Simulation summary

Task: estimate the vdW-DF2 result for trigonal Ni1 Sc3 Zn2 (P-3m1, #164).
Answer: near-Fermi-level density of states (DOS, window half-width ≈ 0.2 eV) 0.791 states/eV per atom

Task: estimate the HISS result for monoclinic Cd3 Se2 Sn2 Te3 (C2/m, #12) (-1.5% equibiaxial strain in (001)).
Answer: near-Fermi-level density of states (DOS, window half-width ≈ 0.2 eV) 0.037 states/eV per atom

Task: estimate the HSE06 hybrid DFT result for tetragonal Pd1 Sb3 Sc2 (P-4m2, #115) (-0.75% equibiaxial strain in (001)).
Answer: near-Fermi-level density of states (DOS, window half-width ≈ 0.2 eV) 0.415 states/eV per atom

Task: estimate the DFT-LDA result for monoclinic Nb7 Ta2 (C2/m, #12).
Answer: near-Fermi-level density of states (DOS, window half-width ≈ 0.2 eV) 1.470 states/eV per atom